First-principles data

## Pt₃Tl₂ (P6₃/mmc)
DFT-r2SCAN results
shear modulus: 25 GPa
tensile modulus: 70 GPa

## CsLaTe₄ (P4/nbm), elements: metals
r2SCAN+rVV10 results
formation energy of the most stable exchange antisite pair: 2.86 eV